First-principles data

intermetallic NbAg₈ (I4/mmm, #139) was studied in r2SCAN-L, where its formation energy equals 0.24 eV/atom.
the lithium strontium gold oxide LiSr₂AuO₄ (P4/mmm, #123) was studied in vdW-DF-C09, where its formation energy equals -2.18 eV/atom.
Within GGA-PBEsol, intermetallic NaGaBi (C2/m, #12) is found to have a formation energy of -0.16 eV/atom.
the barium strontium calcium telluride Ba₂SrCaTe₄ (P2/m, #10) was studied in LDA, where its formation energy equals -1.86 eV/atom.
intermetallic LuIrAl (P6̄2m, #189) was studied in LDA, where its formation energy equals -0.95 eV/atom.
TiMo3S2Se6 (P3m1) was studied in HSE06+D3(BJ) (remark: doubtful: it includes the strain energy of another functional's geometry), where its formation energy equals -0.89 eV/atom.
Within PET-OMAD-S (machine-learned potential), GeSi₂C₂ (R3m, #160) (remark: doubtful: it includes the strain energy of another functional's geometry) is found to have a formation energy of 0.16 eV/atom.
Within r²SCAN, MnRu3Co2 (Amm2) (remark: doubtful: a missing or small moment may come from starting with too little spin, or none) is found to have a formation energy of 0.24 eV/atom.
the niobium molybdenum indium carbide NbMoInC (P3̄m1, #164) was studied in r2SCAN+SOC, where its formation energy equals -0.30 eV/atom.
Sr₆CTeCl₆ (P4/mmm, #123) was studied in SevenNet-0 (machine-learned potential), where its formation energy equals -1.84 eV/atom.
Within GGA-PBEsol, the platinum lead germanide Pt₂PbGe₂ (P6₃/mmc, #194) is found to have a formation energy of -0.35 eV/atom.
Within BEEF-vdW, intermetallic TaMoW₂Co₈ (P3m1, #156) is found to have a formation energy of -0.01 eV/atom.
the iridium copper carbide IrCuC₄ (Cmmm, #65) was studied in vdW-DF, where its formation energy equals 1.95 eV/atom.
the calcium platinum germanide CaPtGe₂ (R3̄m, #166) was studied in r²SCAN, where its formation energy equals -0.72 eV/atom.
Within OFR2, Co5Ni3Pd2 (Amm2) (remark: doubtful: it includes the strain energy of another functional's geometry) is found to have a formation energy of 0.07 eV/atom.
Within SCAN+rVV10, Pd3InSn2 (P4mm) (remark: doubtful: it includes the strain energy of another functional's geometry) is found to have a formation energy of -0.40 eV/atom.